Simulation summary

At the r²SCAN level, TiZr3O8 in I-42m, No. 121 shows an energy above hull of 22 meV/atom, a cohesive energy of 7.32 eV/atom and a density of 5.61 g/cm³.

According to r²SCAN, RbGa3Se2O6F6 in P63mc, No. 186 (remark: without LO-TO splitting) has a top optical phonon of 887 cm⁻¹.

According to r2SCAN+U, MnGdGe2O7 in Cmme, No. 67 (at a temperature of 600 K) has a median free path (heat carriers) of 20 nm, a median speed (heat carriers) of 2.9 km/s and a median lifetime (heat carriers) of 5.8 ps.

According to r²SCAN, TiSc2O5 in Cmc21, No. 36 (at a temperature of 300 K) has a cubic forces at classical thermal displacements percent of harmonic of 13, a four phonon percent of heat carrying phonons scattering of 8 and a tunnelling percent of conductivity of 7.

At the HSE06 + SOC level, AgCuZnSnTe4 in I-4 shows a undoped conductivity over relaxation time (300 K) of 0.0081 ×10¹⁸ per Ω m s, a undoped conductivity over relaxation time (600 K) of 0.30 ×10¹⁸ per Ω m s and a undoped conductivity over relaxation time (900 K) of 1.3 ×10¹⁸ per Ω m s.

According to r2SCAN+rVV10, NH4BAsO4F in Cc, No. 9 (remark: without LO-TO splitting) has a top optical phonon of 3497 cm⁻¹.

At the r²SCAN level, potassium gallium sulfate in C2/m, No. 12 shows a mean on site force constant (K) of 33 N/m, a mean on site force constant (Ga) of 276 N/m, a mean on site force constant (S) of 1259 N/m and a mean on site force constant (O) of 381 N/m.

At the r²SCAN level, AlZnAsS in R3m, No. 160 shows a largest shear thickness coupling k2 of 0.1 %, a largest clamped film e31f of 0.10 C/m² and a largest harvesting figure of 0.1 GPa.

At the r2SCAN + SOC level, conduction electrons in InScS3 in Cmc21, No. 36 shows a Seebeck coefficient at 300 K (doping 1e+18 per cm³) of -637 μV/K, a Seebeck coefficient at 300 K (doping 1e+19 per cm³) of -440 μV/K, a Seebeck coefficient at 300 K (doping 1e+20 per cm³) of -255 μV/K and a Seebeck coefficient at 300 K (doping 1e+21 per cm³) of -93 μV/K.

At the r2SCAN+U level, manganese dihydrogen diphosphate in C2/c, No. 15 shows an energy of formation of -2.12 eV per atom.

At the r2SCAN + SOC level, conduction electrons in BiCaO3 in P21/c, No. 14 (remark: The undoped crystal's own electrons and holes change the coefficient by 10 μV/K or more up to 10¹⁸ per cm³ at 900 K, and the second set's often at heavier doping and lower temperature too. Those values hang on the gap, and on giving electrons and holes the same relaxation time. r2SCAN usually makes a gap too narrow. HSE06 gives these bands a gap of 1.44 eV) shows a Seebeck coefficient at 900 K (doping 1e+18 per cm³) of -442 μV/K, a Seebeck coefficient at 900 K (doping 1e+19 per cm³) of -456 μV/K, a Seebeck coefficient at 900 K (doping 1e+20 per cm³) of -274 μV/K and a Seebeck coefficient at 900 K (doping 1e+21 per cm³) of -124 μV/K.

At the r2SCAN+U level, HTB-iron trifluoride in Cmcm, No. 63 (at a temperature of 600 K) shows a cubic forces at classical thermal displacements percent of harmonic of 27, a four phonon percent of heat carrying phonons scattering of 24 and a tunnelling percent of conductivity of 40.